Calculated properties

| Formula | Symmetry | System | Functional | Remark | Result |
|---|---|---|---|---|---|
| one excess Mo atom in hydrogenated a-SiN at 20 at.% H | - | charge q = +1, average of all cells | DFT (r2SCAN) | the glass is a bond-switching model; an electronic state is unsure; a saddle is unconfirmed | Bader charge of Mo (at the transition state of migration) 1.07 e; net spin moment (at the transition state of migration) 3.5 μB; distance from Mo to its nearest atom (at the transition state of migration) 1.86 Å; strain energy of the glass (at the transition state of migration) 3.41 eV |
| monoclinic HfO2 | P21/c | (Nb_Hf–C_O) defect complex, defect charge -1, O site with CN = 4, C1 point symmetry | HSE06 at r²SCAN's lattice | - | bond length C-Nb (at the defect) 1.903 Å |